DFT results

compound  symmetry  case  method  remark  E_vac − E_VBM [eV]
InHg₂CsSe₄(100) surface  I222, orthorhombic  d_slab = 13.7 Å  GGA-PBEsol  -  5.26
CaBa₂B₂S₆(100) surface  C2/m, monoclinic  d_slab = 9.9 Å  HSE  -  4.89
SnHfSSe₃  Pm, monoclinic  2D sheet, 1-layer  r²SCAN+rVV10  -  6.25
clinopyroxene FeCaGe₂O₆(001) surface  -  d_slab = 5.2 Å  HSE  doubtful: this k-mesh is coarse for a metal  6.34
Li₂HOCl  P4mm, tetragonal  2D sheet, 2-layer slab  r²SCAN+D3(BJ)  doubtful  8.95
Ca2In2S5  P-3m1  sheet, 2 layers  r²SCAN+D3(BJ)  -  5.89
AlInTe₂(112̄0) surface  R3m, rhombohedral  d_slab = 4.1 Å  HSE  doubtful: this k-mesh is coarse for a metal  5.67
tungsten telluride  P6̄m2, hexagonal  2D sheet, 3-layer slab  rev-vdW-DF2  -  4.75
PtCaH₄(100) surface  Immm, orthorhombic  d_slab = 5.8 Å  DFT-LDA  -  5.21
Cs2MnCl6  Fm-3m  (110) surface, 14.3 Å film  r²SCAN  -  7.10
PtSnO₄  -  neutral vacancy on the Sn sublattice in a sheet, 36 atoms/cell  GGA-PBEsol  doubtful  7.30
Bi₄Ga₄CdS(010) surface  R3m, rhombohedral  d_slab = 4.4 Å  r²SCAN+D4  -  4.69
Ga₃InN₂As₂(112̄0) surface  R3m, rhombohedral  d_slab = 3.6 Å  r²SCAN  -  5.61
Al₃InAs₃Sb(112̄0) surface  R3m, rhombohedral  d_slab = 10.4 Å  WC  -  4.90
SnHgTl₂Te₄(100) surface  I4̄2m, tetragonal  d_slab = 12.6 Å  GGA-PBEsol  -  5.02
WMoS4  Cmm2  sheet, 1 layer  HSE06+D3(BJ)  -  6.25
ScSb5Se3Te6  Cm  sheet, 2 layers  r²SCAN+D3(BJ)  doubtful  5.22
BaTeI(010) surface  Immm, orthorhombic  d_slab = 9.7 Å  EV93  -  4.42
InBP2  P3m1  (11-20) surface, 3.6 Å film  HSE  -  5.61
AlIn₄PSb₄(010) surface  Imm2, orthorhombic  d_slab = 11.2 Å  GGA-PBEsol  -  4.50
vanadium(V) oxyfluoride  P2₁/c, monoclinic  2D sheet, 2-layer slab  HSE06+D3(BJ)  -  11.33
zinc metasilicate ilmenite(112̄0) surface  -  d_slab = 4.8 Å  r²SCAN  -  7.17
CaSr₄O₅(001) surface  I4/m, tetragonal  d_slab = 7.6 Å  SCAN+rVV10  -  3.87
HfSe3  -  S substituting for Se (3-fold site) in a sheet, 1 in 48  HISS  -  6.13
CaCs₂ClI₃(010) surface  Immm, orthorhombic  d_slab = 9.1 Å  HSEsol  -  5.99
MnCaOS(100) surface  Cmc2₁, orthorhombic  d_slab = 3.7 Å  HSE  not the ground state; doubtful: the cells may differ in a second way, such as a distortion that only some of them made, so their differences needn't come from the stated change  4.76
Pb4SnS2Se3  Cm  (010) surface, 6.4 Å film  r²SCAN  -  4.54
germanium(II) oxide  Imm2, orthorhombic  2D sheet, 1-layer  rVV10  -  5.87
GaIn₅As₂Sb₄(100) surface  C2, monoclinic  d_slab = 13.4 Å  HSE  -  4.86
AlInCl₆  -  2D sheet  HISS  -  9.54
Pb₂SrF₆(110) surface  Immm, orthorhombic  d_slab = 10.1 Å  DFT-LDA  -  6.95
PtCa₂O₄(100) surface  Pbam, orthorhombic  d_slab = 11.4 Å  GGA-PBEsol  -  4.16